Q: What does rev-vdW-DF2 give for Ga substituting for one Mo atom at a depth of 3.1 Å in Si-terminated tetragonal MoSi2(112) (remark: this method missed its lab check on pure metals)?
A: The substitution energy of Ga for Mo (Ga referenced to gas-phase GaH3 minus 3/2 H2, Mo to solid Mo) is 1.67 eV and the segregation energy E_seg with respect to the same type of site at a depth of 5.0 Å (negative if this site is favoured) is -0.48 eV.